SiAsN3 (#4)
functional: r2SCAN meta-GGA
mean atomic volume: 12.4 Å³/atom

Ag2NiMnO4 (#10)
functional: r2SCAN+U
mass density: 6.93 g cm⁻³
energy above the convex hull of competing phases: -52 meV per atom

MnScGaS4 (Imma), temperature: 300
functional: r2SCAN meta-GGA
remark: without scattering by electrons or spins
lattice thermal conductivity along the most conductive direction at 300 K (BTE, r2SCAN): 6.40 W m-1 K-1
lattice contribution to the thermal conductivity at 300 K (directional average, single isotope per element, r2SCAN + BTE): 5.84 W m-1 K-1
lattice thermal conductivity along the a axis at 300 K from the Boltzmann transport equation with r2SCAN: 6.40 W m-1 K-1
component of the lattice thermal conductivity tensor along b at 300 K (DFT-r2SCAN, BTE): 5.66 W m-1 K-1
c-axis lattice thermal conductivity at 300 K from the Boltzmann transport equation with r2SCAN: 5.43 W m-1 K-1

Lu2UO6 (#71)
functional: AMSET without the carriers' screening of phonons (r2SCAN's bands fitted to HSE06's, with spin-orbit coupling)
polar optical phonon (POP) fraction of intrinsic electron scattering at 900 K: 94 %
ratio of the maximum n-type power factor along the best axis to the worst-axis power factor at the same carrier concentration (AMSET, 900 K): 171.4
n-type PF_max at 900 K (AMSET, best axis): 7.7 μW/(cm K²)
electrical conductivity at an electron concentration of 10¹⁹ cm⁻³ and 900 K (AMSET): 1 S/cm
electron mobility at n = 10¹⁹ cm⁻³ and 900 K (AMSET): 0.0 cm² V⁻¹ s⁻¹

Al2SnTe (#122)
functional: HSEsol
mean atomic volume: 29.6 Å³/atom

Al4Se3S2 (C2/m)
functional: r2SCAN+rVV10
total magnetic moment per atom: 0.00 μ_B/atom

SbTe5 (#10), (1 0 2) slab
functional: r2SCAN+rVV10
surface energy: 0.40 J m-2

NiSnO3 (R-3)
functional: r2SCAN meta-GGA
bulk modulus B: 185 GPa

Ga2Te3 (#9)
functional: HSEsol
remark: without LO-TO splitting
ω_max(Γ): 241 1/cm

Cu3(SeO3)2F2 (#12)
functional: r2SCAN+U+rVV10
E_f: -1.05 eV per atom

β-SiC, (1 0 0) slab
functional: r2SCAN+rVV10
remark: may be polar
surface energy: 3.79 J m-2
experimental value: SiC (hexagonal, P63mc): mean surface energy = 3 J/m²

BaIn2As2 (#194)
functional: r2SCAN+rVV10
mean atomic volume: 29.8 Å³/atom